ordered GaTe₀.₅Se₀.₅, 2D sheet, two monolayers stacked with a 180° twist, tellurium over hollow sites / r2SCAN+rVV10 (remark: doubtful) / ionization potential: 5.70 eV
magnesium iodide (MgI₂), 2D sheet, parallel bilayer, I-on-Mg stacking / HSE06 / ionization potential: 7.00 eV